DFT results

HgTeSe₂ in No. 12 / LDA / theoretical energy gap: 0.29 eV
(110) intermetallic Ti₂MoFe surface in No. 123, 4.3 Å thin film / HSE06 / theoretical energy gap: 0.00 eV